Mo3N4Ta2W [P4mm] was studied in DFT-HSE06 (remark: doubtful: it includes the strain energy of another functional's geometry), where its E_form equals -0.60 eV/atom.
the (110) copper indium sulfide surface [Pnma] (9.2 Å thin film) was studied in DFT-HSE06, where its IP equals 6.34 eV. In experiments on CuInS2 (I-42d), the ionisation energy is 5.05 eV.
The (11-20) surface of CoAu2CuSn4 [P3m1] (6.2 Å film) was studied in DFT-r2SCAN, where its vacuum work function equals 4.42 eV.
Within DFT-PBEsol, Cd substituting for Mg in MgZr2N3 [Pnma] (1 in 8) is found to have a D(E) averaged from about 0.4 eV below to about 0.4 eV above E_F of 0.168 states/eV per atom.
Within r2SCAN+SOC, neutral antisite Ca on the Pt sublattice (4-fold site) in Al4Ca2CuPt3 [P-4m2] (30-atom cell, chemical potentials of the pure elements) (remark: doubtful: it includes the strain energy of another functional's geometry) is found to have an E_form of 3.72 eV.
Within DFT (LDA), InMgN2Ti4 [P-6m2] is found to have a D(E) averaged from about 0.2 eV below to about 0.2 eV above E_F of 0.593 states/eV per atom.
the (100) AlHfNbO6 surface [P42nm] (9.3 Å thin film) was studied in DFT-HSE06, where its mean NN distance equals 1.875 Å, its film thickness (nucleus to nucleus) equals 9.139 Å and its minimum nearest-neighbour distance equals 1.771 Å.
La5Pb3Zn [P63/mcm] was studied in SevenNet-0 (machine-learned potential), where its G_VRH equals 9.14 GPa, its Young's modulus (Voigt–Reuss–Hill average) equals 25.58 GPa, its elastic constant C11 equals 61.57 GPa, its elastic constant C12 equals 44.00 GPa, its elastic constant C13 equals 33.87 GPa and its elastic constant C33 equals 47.02 GPa.
Within DFT-PBEsol, the (10-10) surface of CoSn [P63/mmc] (10.0 Å film) is found to have a vacuum work function of 4.32 eV.
Within DFT-PBEsol, Ir6Ti5V [Immm] is found to have a D(E) averaged from about 0.4 eV below to about 0.4 eV above E_F of 0.668 states/eV per atom.
the (101) Rb4SSe surface [P4/mmm] (18.0 Å thin film) was studied in DFT-HSE06, where its calculated VBM–CBM gap equals 2.56 eV.
A neutral Sb-site vacancy (site 2 of 2) in Al5As5In2Sb2 [Cm] (42-atom supercell) was studied in DFT-r2SCAN, where its mean radial shift ⟨Δr⟩ of the defect's first neighbours (negative if inward) equals -0.326 Å and its maximum host-atom displacement equals 0.440 Å.